Computed values

Crystal, Space group, Theory, Result, measured
alpha-copper indium diselenide, -, HSE06 hybrid DFT, calculated lowest direct bandgap 0.75 eV; calculated electronic band gap Eg with SOC included 0.67 eV, "band gap = 1.04 eV (chalcopyrite), band gap = 1.0 eV (chalcopyrite, direct)"
InPtTe, R-3m, r2SCAN+rVV10, shear modulus 9 GPa; Young's modulus E 26 GPa, -
Ir4LaCsSi4, P4/mmm, r2SCAN meta-GGA, E_form -0.81 eV/atom, -
TlGaO2, P-1, HSE06 hybrid DFT, calculated band gap Eg 1.42 eV, -